{"compound": "strontium iodide (SrI2)", "space_group": "R-3m", "system": "2D sheet, number of layers: 1", "method": "mBEEF", "electron affinity [eV]": 2.39}
{"compound": "AgCuGeSe3", "space_group": "Cc", "system": "(0 1 0) facet, film thickness 18.1 Å", "method": "HISS", "electron affinity [eV]": 4.72}
{"compound": "LaHS2", "space_group": "P21/m", "system": "(100) surface, 15.6 Å film", "method": "PBEsol", "electron affinity [eV]": 3.08}
{"compound": "NaCaCoH6", "space_group": "F-43m", "system": "(1 1 0) facet, film thickness 7.3 Å", "method": "TASK", "electron affinity [eV]": 1.95}
{"compound": "ordered PtS1.5Se0.5", "system": "neutral S vacancy defect (Vac_S) (site 1 of 3) in a sheet, 36 atoms per supercell", "method": "optPBE-vdW", "remark": "doubtful", "electron affinity [eV]": 5.06}
{"compound": "thallium fluoride (TlF)", "system": "(010) thin film, ≈9-Å-thick layer", "method": "LDA", "electron affinity [eV]": 3.08}
{"compound": "SrPtH4", "space_group": "Immm", "system": "(001) surface, 7.0 Å film", "method": "HSE06", "electron affinity [eV]": 3.75}
{"compound": "KNOF2", "space_group": "Pnma", "system": "(1 0 0) facet, film thickness 6.9 Å", "method": "HSE06", "electron affinity [eV]": 2.49}
{"compound": "Sr2CaP4", "space_group": "Fdd2", "system": "(0 1 0) facet, film thickness 12.8 Å", "method": "PBEsol", "electron affinity [eV]": 2.41}
{"compound": "gallium tantalate (GaTaO4)", "space_group": "Pna2_1", "system": "(0 1 0) facet, film thickness 9.3 Å", "method": "TM", "electron affinity [eV]": 4.56}
{"compound": "In3GaAlSb5", "space_group": "Imm2", "system": "(100) surface, 6.8 Å film", "method": "LDA", "electron affinity [eV]": 4.60}
{"compound": "ordered In0.5Al0.5Cl3", "space_group": "C2", "system": "2D sheet, 4L", "method": "OFR2", "electron affinity [eV]": 3.81}